second transition state for Si–O bond breaking in SiO2 wet etching by aqueous F⁻ (cluster model Si(OH)3-OSi(OH)2F), 3 further explicit waters, etchant at 1 mol/L, associative path; at this point: Si-O breaks
functional: B3LYP-D4/C-PCM
Si-O distance (bond to the leaving group): 2.369 Å
magnitude of the imaginary frequency: 89 cm-1

gallium arsenide (No. 216), Sn substituting for Ga at the Ga core of a 30° Shockley partial, Burgers vector 1/6⟨112⟩, line along ⟨110⟩, glide plane (111), core structure: glide set, with its core atoms paired along the line, one defect per 16.0 Å of line
functional: r2SCAN
distance from Sn to its nearest atom (in the bulk, charge +1): 2.60 Å
Löwdin charge of Sn (in the bulk, charge +1): 0.50 e